{"formula": "PtAl2", "sg": "Fm-3m", "case": "fluorite-type structure, in compression along [111], other stresses relaxed", "xc": "DFT-r2SCAN", "change in volume when compressed to 0.8% strain [%]": -0.3, "change in volume when compressed to 2% strain [%]": -0.6, "change in volume when compressed to 4% strain [%]": -1.3, "change in volume when compressed to 6% strain [%]": -2.1}